Calculated properties

Formula & Space group & Method & Bulk modulus K [GPa] \\
\hline
Sc$_6$Hf$_2$H$_{15}$ & #44 & r2SCAN meta-GGA & 111 \\
TcMn$_4$Os$_3$ & #187 & r2SCAN meta-GGA & 210 \\
Cu2MgO3 & Pmmn & r2SCAN+U & 112 \\
Ca$_4$Y$_2$Mn$_3$Al$_9$ & #12 & r2SCAN meta-GGA & 63 \\
InTi$_2$Se$_4$ & #227 & r2SCAN meta-GGA & 68 \\
Ta2Cr4SiC4P & Pmma & r2SCAN meta-GGA & 185 \\
ordered K$_{0.5}$Li$_{0.5}$O & #67 & r2SCAN meta-GGA & 54 \\
Sc$_3$ZrIr$_4$BiSb$_3$ & #215 & r2SCAN meta-GGA & 136 \\
SrCaCrTiO$_6$ & #7 & r2SCAN+U & 186 \\
OsSbSe & #4 & r2SCAN+rVV10 & 145 \\
CaTi$_2$CN$_2$ & #164 & r2SCAN meta-GGA & 213 \\
Mn$_2$ZnC & #166 & r2SCAN meta-GGA & 132 \\
Lu$_4$Cu$_4$Mn$_3$FeSc$_4$O$_{20}$ & #1 & r2SCAN+U & 158 \\
Hf$_2$Mn$_3$Ge & #166 & r2SCAN meta-GGA & 93 \\
YMn2ScO6 & P31m & r2SCAN meta-GGA & 179 \\
VCoB8 & P21212 & r2SCAN meta-GGA & 262 \\
Co3Ge & Immm & r2SCAN meta-GGA & 187 \\
Fe$_2$CoPt & #123 & r2SCAN meta-GGA & 207 \\
CoCu & #164 & DFT (PBEsol) & 201 \\
ZrTiZn4 & F-43m & r2SCAN meta-GGA & 116 \\
CuCd$_3$O$_4$ & #51 & r2SCAN+U & 148 \\
NbVSb$_4$ & #8 & r2SCAN meta-GGA & 93 \\
GaBAs$_2$ & #122 & r2SCAN+rVV10 & 103 \\
ordered Hf$_{0.5}$Ti$_{0.5}$ & #221 & DFT (PBEsol) & 100 \\
CuZnGaS$_3$ & #21 & r2SCAN meta-GGA & 84 \\
K$_2$Mg$_2$Al$_2$(OH)F$_{11}$ & #19 & r2SCAN meta-GGA & 43 \\
NbCu$_2$ & #191 & r2SCAN meta-GGA & 182 \\
BaSeS2 & P-421m & r2SCAN+rVV10 & 42 \\
Mo$_2$NF$_3$ & #38 & r2SCAN+U & 132 \\
NiMnO$_3$ & #161 & r2SCAN meta-GGA & 222 \\
Sc2HfNbSi2 & P-4m2 & r2SCAN meta-GGA & 113 \\
Mn$_2$Co$_2$C & #123 & r2SCAN meta-GGA & 142 \\